PBE0-D3(BJ) gives gaseous Pb(NH2)2 a distance from the central Pb to the ligand N atom of 2.120 angstrom, an intrinsic atomic orbital (IAO) charge of the central Pb atom of 0.76 e and a net atomic charge of the central lead atom by Bader partitioning of 1.06 e.